First-principles data

Formula & Case & Functional & Remark & Activation energy Ea, referenced to the adsorbed state [eV] & Saddle-point energy relative to the separated reactants [eV] & Reverse activation barrier relative to the adsorbed products [eV] & max_(i<j) (Ej − Ei) along the reaction path, including desorption [eV] \\
\hline
F-covered monoclinic ZrO2(-111), 18.0 F atoms/nm² & ligand transfer F* + GaCl3 → Cl* + GaFCl2, which hands Cl to a top Zr atom (originally bonded to 5 F and 3 O), 1.33 nm² slab cell & ωB97M-V//r²SCAN+rVV10 & r2SCAN+rVV10 missed its lab check on barriers; a higher saddle may lie on the way; a lower path may exist; other bonds change too; the barrier may be largely the molecule's release from another site; the starting site has a lower form; the surface is metastable, as it has a lower form & 0.73 & -0.29 & 0.31 & 1.79 \\